Calculations on In3Al2P3As2 (space group R3m) (-2.4% biaxial strain in the (0001) plane) with r2SCAN yield a calculated bandgap of 1.08 eV.